Simulation summary

| Crystal | Space group | Case | Theory | Remark | CBM effective mass [m_0] | observed |
|---|---|---|---|---|---|---|
| HfMoO5 | Pmn21 | at 4 GPa | DFT (PBEsol) | - | 0.99 | - |
| SnTi2Pb3O9 | Pm | -1% biaxial strain in the (001) plane | PBE+U | doubtful | 0.45 | - |
| TiGa2SrO6 | R32 | on the lattice of SrAl2TiO6 | DFT (PBEsol) | - | 1.12 | - |
| AlIn3P4 | R3m | - | DFT (PBEsol) | - | 0.09 | - |
| TiZrPb2O6 | P4mm | - | r2SCAN meta-GGA | - | 0.90 | - |
| β-Pb3P2O8 | - | +3% biaxial strain in the (11-20) plane | rev-vdW-DF2 | - | 0.55 | - |
| W2Se3Te | P3m1 | at 2 GPa | mBJ | - | 0.49 | - |
| La4O3S3 | P2/m | - | PBEsol+D3(BJ) | - | 0.74 | - |
| AsB3O6 | C2 | - | DFT (PBEsol) | - | 1.38 | - |
| AlGa5P4As2 | P3m1 | - | WC | - | 0.21 | - |
| Zr2SrBaO6 | P4/mmm | - | r2SCAN+rVV10 | - | 0.49 | - |
| InGaAl2O6 | R3 | - | DFT (PBE) | - | 0.30 | - |
| MoWS3Se | - | nanosheet, +1.6% uniaxial strain in its plane, at right angles to a shortest lattice vector | GFN1-xTB (tight binding) | - | 0.51 | - |
| MgZnSSe | P3m1 | -1.2% biaxial strain in the (0001) plane | GLLB-SC | - | 0.18 | - |
| cubic TiSrO3 | Pm-3m | at 3 GPa | DFT (PBE) | - | 0.55 | TiSrO3 (Pm-3m): electron mass 1.3 m_e (density-of-states, degenerate n-type, Schottky barrier tunnelling) |
| Al3InP2As2 | Pm | +2.4% biaxial strain in the (001) plane, other dimensions held | DFT (PBE) | - | 0.11 | - |